Within r2SCAN meta-GGA, Sr2CuZnO4 in P4/mmm (on the lattice of Ba2CuZnO4) is found to have a DOS near EF (about ±0.2 eV) of 0.090 states/eV per atom.
Re2GaC in R3m was studied in optB86b-vdW, where its DOS near EF (about ±0.2 eV) equals 0.793 states/eV per atom and its average Fermi velocity equals 3.506 10⁵ m/s.